Computed values

DFT-HSE06 run on Ba3Pd2O5 (Immm) finished: theoretical band-gap energy = 1.16 eV
DFT-r2SCAN run on RbBe2PS (P3m1) finished: formation energy = -0.77 eV atom⁻¹
r2SCAN+U run on iron(III) oxyfluoride (FeOF) (Cmmm) finished: ρ = 4.56 g/cm3, energy relative to competing phases = 69 meV per atom [experimental value: FeOF (rutile, P42/mnm): density = 4.58 g/cm³ (X-ray density, X-ray cell)]
DFT-r2SCAN run on Mg2VO3 (C2/m) finished: maximum local magnetic moment = 2.13 Bohr magnetons, saturation magnetization = 0.00 T, ferromagnetic stabilization energy relative to the lowest competing magnetic order = -260 meV per magnetic atom
DFT-r2SCAN run on MnBe4P (F-43m) finished: formation energy = 0.04 eV atom⁻¹
DFT-r2SCAN run on W8Os2C7 (R-3m), wavelength: 633, thickness: 10 finished: chroma C* = 4, solar absorptivity of a planar surface = 51 %, visible light transmittance of a film 10 nm thick = 21 %, hyperbolic bandwidth = 0.12 eV, reflectance contrast between polarisations at 633 nm = 0 points
DFT-r2SCAN run on Zr3Nb5N2 (P4/nmm) finished: formation energy = -0.77 eV atom⁻¹
derived from G0W0 with the Bethe-Salpeter equation (from r2SCAN) run on Rb2Ac2SeS3 (Pm) finished: theoretical absolute difference between the optical band gap and 3.9 eV = 0.00 eV
DFT-PBE run on Rb2PtTe2 (Immm) finished: average volume per atom = 36.4 Å^3/atom
r2SCAN+D4 run on LaVON2 (Pc) finished: average volume per atom = 12.0 Å^3/atom
DFT-r2SCAN run on tetragonal Rb2KScF6 finished: ρ = 3.38 g/cm3, energy relative to competing phases = -14 meV per atom
DFT-HSE06 run on Cs2ThBr6 (Fm-3m) finished: theoretical smallest direct gap = 5.25 eV, theoretical SOC-corrected band gap = 5.09 eV
DFT-PBEsol run on Ra2BaPoO6 (Fm-3m) finished: ρ = 8.08 g/cm3
r2SCAN+U run on KMnVO4 (P21/c) finished: formation energy = -2.33 eV atom⁻¹
DFT-r2SCAN run on LaRhB (P213) finished: theoretical band-gap energy = 0.00 eV
r2SCAN+U run on VTcF6 (R-3) finished: average volume per atom = 13.4 Å^3/atom
r2SCAN+rVV10 run on Rb2ZnI4 (P21/m) finished: net spin moment = 0.00 μ_B/atom
DFT-HSE06 run on Li5MgSnSb (R3m) finished: theoretical band-gap energy = 0.33 eV
DFT-r2SCAN run on ThCo3Cu2 (R3m) finished: formation energy = -0.03 eV atom⁻¹
DFT-r2SCAN run on PbGeF6 (R-3m) finished: ρ = 3.34 g/cm3, energy relative to competing phases = 197 meV per atom, cohesive energy Ec = 3.98 eV atom⁻¹
DFT-r2SCAN run on Y4Co2Zn3 (P2/m) finished: net spin moment = 0.15 μ_B/atom
DFT-PBE run on NaCaC9 (P-3m1), compare: mixture finished: DFT-PBE atomic volume = 12.51 Å^3/atom, ΔEf (PBE) = -0.006 eV atom⁻¹
r2SCAN+U run on NaAgCrF6 (C2/c) finished: ρ = 4.22 g/cm3, DOS at the Fermi level = 0.178 per eV per atom
DFT-r2SCAN run on MnCuZn (P-3m1) finished: ρ = 7.63 g/cm3, cohesive energy Ec = 2.94 eV atom⁻¹, DOS at the Fermi level = 0.374 per eV per atom
DFT-PBE run on YRhTe (Pnma) finished: formation energy = -1.00 eV atom⁻¹
DFT-PBE run on KBa2Zn3Si3 (P-62m) finished: net spin moment = 0.00 μ_B/atom
DFT-HSE06 run on KHf2O3F3 (P-6) finished: theoretical smallest direct gap = 5.58 eV
DFT-HSE06 run on Th2SiTe2 (P-3m1) finished: theoretical smallest direct gap = 0.58 eV
GW (G₀W₀@HSE06) run on LiCaH3 (R-3c) finished: theoretical band-gap energy = 4.71 eV
DFT-r2SCAN run on TlFeS2 (Ima2) finished: formation energy = -0.56 eV atom⁻¹
r2SCAN+rVV10 run on CsBrF2 (R-3m) finished: net spin moment = 0.00 μ_B/atom
r2SCANh run on LiBeB3N4 (P-6m2) finished: average volume per atom = 9.5 Å^3/atom